Sr2GeI2 (P21/m), temperature: 600, bands: hse06, carriers: holes, doping: 19 | AMSET without the carriers' screening of phonons (r²SCAN's bands fitted to HSE06's, with spin-orbit coupling) | Seebeck coefficient calculated with AMSET at 600 K and a hole concentration of 10¹⁹ cm⁻³: 430 uV/K | maximum p-type power factor at 600 K from AMSET: 2.8 μW/(cm K²) | AMSET best-axis power factor S²σ at optimal hole doping at 600 K: 5.3 μW/(cm K²) | p-type power factor anisotropy at 600 K (AMSET, best-axis peak over worst-axis value at the same doping): 27.7 | p-type zT_max at 600 K for an assumed κ_lat: 0.16
La4 Ni1 Os7 (R-3m, No. 166), (0001)-oriented surface, no spin | r²SCAN | E_surf: 1.19 J/m^2
Cu3TaTe4 (Fmm2), temperature: 300, mass of: Cu, mass: 16.0 | Boltzmann equation in r²SCAN, with Cu's mass set to 16 | coherence fraction κC/(κP + κC) at 300 K from r2SCAN BTE calculations with one element's mass modified: 1.25 % | r2SCAN BTE 4ph share of heat-carrying phonon scattering at T = 300 K with mass substitution on one element: 13.5 % | κ-weighted median phonon MFP at 300 K with mass substitution on one element (Boltzmann transport, r2SCAN meta-GGA): 84.6 nm | lattice thermal conductivity along the a axis at 300 K from the Boltzmann transport equation in r2SCAN with the atomic mass of one element changed: 4.15 W m⁻¹ K⁻¹ | κl,b (300 K, BTE, r2SCAN, mass substitution on one element): 4.41 W m⁻¹ K⁻¹ | lattice thermal conductivity along the c axis at 300 K (BTE, r2SCAN, one element's mass modified): 2.44 W m⁻¹ K⁻¹
Bi4 Mg3 (R-3m, No. 166) | HSE06 with spin-orbit coupling | Eg (HSE06+SOC): 0.00 eV | signed inversion gap at the HSE06 level (positive if normal, negative if inverted): -1.01 eV | topological gap (HSE06): 0.00 eV
stannite CuZn2GaSe4 | r²SCAN | volume per atom: 22.3 Å³/atom
As1 Ga1 Pd5 (P4/mmm, No. 123), (112)-oriented surface | r²SCAN | E_surf: 1.29 J/m^2
Ho5RhAu9 (I4mm) | r²SCAN | formation energy per atom: -0.91 eV atom⁻¹
SrTcO3 (P63/mmc) | r²SCAN with the gap of HSE06, with independent particles | extinction coefficient k of the film at 365 nm: 1.33 | n (film, λ = 365 nm): 3.34
LuPd2Au2 (Cmmm), spin-orbit: if heavy | the bands' velocities (r²SCAN, with PBEsol's spin-orbit correction) | plasma frequency ωp (r²SCAN, with any spin-orbit correction): 3.87 eV
Rb8AuIn11 (R-3c) | r²SCAN | crystallographic density Dx: 4.23 g/cc | decomposition energy ΔEd (compound minus competing phases): 49 meV/atom | cohesive energy (E_coh): 2.03 eV atom⁻¹ | N(EF): 0.51 per eV per atom
gallium vanadate (I-4, No. 82) | DD-r²SCANH with spin-orbit coupling | DD-r²SCANH direct–fundamental gap difference Eg,dir − Eg: 0.26 eV
As2 Sn1 (Pbam, No. 55), temperature: 900, bands: hse06, carriers: holes, doping: 19 | strained cells' levels (r²SCAN, without spin-orbit coupling) | DP constant for holes: 1.8 eV
magnesium selenite (Pnma, No. 62) | r²SCAN+rVV10 | bulk modulus B: 99 GPa
Al2 Ge3 Os2 Ru1 (P-4n2, No. 118), (100)-oriented surface | r²SCAN | E_surf: 2.19 J/m^2
Ga1 H1 Ni3 (Pm-3m, No. 221) | r²SCAN | volume per atom: 9.2 Å³/atom
Ca1 Si4 Y1 (I-4m2, No. 119) | r²SCAN | volume per atom: 20.0 Å³/atom
Nb2GaC MAX phase (P63/mmc) | GGA-PBEsol | calculated Eg: 0.00 eV
N2 P1 Tl1 (I-42d, No. 122) | r²SCAN | calculated Eg: 1.63 eV
Sn4Se3S (Pm), temperature: 300 | Boltzmann equation in r²SCAN+rVV10 | Tr(κL)/3 at 300 K from DFT (r2SCAN) and the Boltzmann transport equation: 1.63 W m⁻¹ K⁻¹ | worst-direction phonon thermal conductivity kph at 300 K (Boltzmann transport, r2SCAN): 0.82 W m⁻¹ K⁻¹ | highest-to-lowest directional ratio of lattice thermal conductivity κl at 300 K obtained by solving the BTE with r2SCAN force constants: 3.47 | average relative linewidth ⟨Γ/ω⟩ at 300 K from the r2SCAN phonon Boltzmann equation: 1.87 % | fractional contribution of intermode tunnelling to κph at T = 300 K from the phonon Boltzmann equation in r2SCAN: 5.12 %
NbTcGa2Al8 (P312) | r²SCAN | net magnetization: 0.00 Bohr magnetons per atom
In1 Mo3 Te3 (P6_3/m, No. 176) | r²SCAN+rVV10 | volume per atom: 25.3 Å³/atom
ordered SnTe0.5S0.5 (Pmn2_1, No. 31), temperature: 900, bands: hse06, carriers: holes, doping: 19 | strained cells' stresses (r²SCAN) | longitudinal modulus M passed to AMSET: 41 GPa
Ag3Au3Ta2Te8 (R3m), (10-14) surface | r²SCAN+rVV10 | E_surf: 0.53 J/m^2
Ti2N2F (I4/mmm) | r²SCAN | rigidity modulus: 122 GPa | Young's modulus: 310 GPa
Na2 Se4 Si1 Zn1 (I-42m, No. 121) | DD-r²SCANH with spin-orbit coupling | calculated Eg: 3.59 eV
Ba1 Hg1 Sn1 Sr1 (F-43m, No. 216) | strained cells' stresses (r²SCAN) | longitudinal modulus M passed to AMSET: 59 GPa
Al1 Co1 Fe14 (Cmmm, No. 65), (100)-oriented surface | r²SCAN | E_surf: 2.42 J/m^2
B12 Be1 Mg3 Ti2 (P6mm, No. 183) | r²SCAN | crystallographic density Dx: 3.22 g/cc | cohesive energy (E_coh): 5.56 eV atom⁻¹ | N(EF): 0.177 per eV per atom
rubidium auride (Fm-3m, No. 225) | r²SCAN+rVV10 | rigidity modulus: 5 GPa | Young's modulus: 14 GPa
MgTiTeO6 (P42nm), temperature: 300 | Boltzmann equation in PET-MAD, on a structure that the potential relaxed and DFT didn't | Tr(κL)/3 at 300 K (BTE, ML interatomic potential): 13.51 W m⁻¹ K⁻¹ | phonon thermal conductivity in the direction of highest conductivity at 300 K from Boltzmann transport calculations with an ML potential: 13.60 W m⁻¹ K⁻¹ | lowest directional lattice thermal conductivity at 300 K from the Boltzmann transport equation with a machine-learning interatomic potential: 13.33 W m⁻¹ K⁻¹ | lattice thermal conductivity anisotropy ratio κ_max/κ_min at 300 K (BTE, machine-learned potential): 1.02 | average isotopically pure lattice thermal conductivity at 300 K (BTE, machine-learning potential): 13.72 W m⁻¹ K⁻¹ | avg. phonon linewidth/frequency (300 K, BTE, ML potential): 1.35 %
Cs8 O4 Rb3 (P-3m1, No. 164), (01-13)-oriented surface | r²SCAN+rVV10 | E_surf: 0.13 J/m^2
θ-aluminum oxide (C2/m, No. 12) | r²SCAN | net magnetization: 0.00 Bohr magnetons per atom